Calculated properties

We ran PBEsol on substitutional Ru on the Al site in aluminium nitride (AlN) (charge state +1) (remark: from a small supercell, whose images affect the defect strongly) and found that its distance between Ru and its 3 nearest N neighbours is 1.93 Å, its force constant k of the Ru–N stretch (3 nearest N atoms) is 13.3 eV/Å², its separation between ruthenium and its 4th closest neighboring nitrogen atom is 2.05 Å and its Ru–N stretching force constant for the 4th nearest N atom is 7.7 eV/Å².